Simulation summary

1. tetragonal MgBeSi2As4 in I-4, In-for-Si substitution (site 2 of 2), substitution level 1/10: r2SCAN+D3(BJ) ΔE_sub 0.3 eV
2. La2Rh4AlGe3 in P-4m2, neutral Al interstitial, 30-atom cell: r2SCAN+SOC density of states N(E) averaged over approximately EF ± 0.4 eV 0.493 states/eV per atom
3. Sc3Ru4In in C2/m: r2SCAN cell parameter a 7.834 Å, unit-cell edge length b 4.525 Å, lattice constant c 7.818 Å, D_calc 8.318 g/cm3, ⟨dNN⟩ 2.751 Å, Sc–neighbour distance averaged over the 8 closest atoms 2.767 Å
4. SrCaNiZn in R3m: AM05 (remark: doubtful) average electron speed at the Fermi level 4.307 10⁵ m/s